Within rev-vdW-DF2, gaseous GaCl2H in the saturated vapor over solid Ga2Cl4H2 (molecular crystal, space group C2/c, 2 formula units per primitive cell) (remark: this method missed its lab check on differences between like compounds; melting and decomposition are ignored; a very soft mode may overstate the entropy and pressure; this functional's sublimation energies depend on the pseudopotentials) is found to have an amount fraction at the temperature at which the equilibrium vapour pressure is 1 Torr of 0.0037.